Computed values

Task: estimate the optB86b-vdW result for CsCl-type AlRu.
Answer: electronic DOS in a window of about ±0.4 eV centered on the Fermi energy 0.767 states/eV per atom

Task: estimate the r2SCAN result for Pt3Ba (C2/m, no. 12).
Answer: electronic DOS in a window of about ±0.4 eV centered on the Fermi energy 0.531 states/eV per atom

Q: What does r²SCAN+rVV10 give for CuAu3 (Pm-3m, no. 221)?
A: The electronic DOS in a window of about ±0.4 eV centered on the Fermi energy is 0.280 states/eV per atom.

Task: estimate the optB88-vdW result for PdCoFe2 (P4/mmm, no. 123).
Answer: electronic DOS in a window of about ±0.4 eV centered on the Fermi energy 0.893 states/eV per atom, spin polarisation near the Fermi level -62.64 % and highest spin moment of any atom 2.912 μ_B